DFT results

| compound | symmetry | case | theory | remark | isotropic ⁷⁵As hyperfine coupling a [MHz] | axial ⁷⁵As hyperfine coupling b (A∥ = a + 2b) [MHz] |
|---|---|---|---|---|---|---|
| zincblende GaAs | F-43m, cubic | vacant Ga site, charge 0, spin 3/2, about C3v symmetry, nucleus: As with 4 Ga at 2.45 to 2.47 Å, 6.9 Å from the atom with the most spin, mean of 6 alike | PBEsol on HSE06 geometries | not a gapped ground state in this method; the isotropic part lacks core polarization; in a test radical the isotropic part was over 25% off the all-electron value | 4.54 | 5.39 |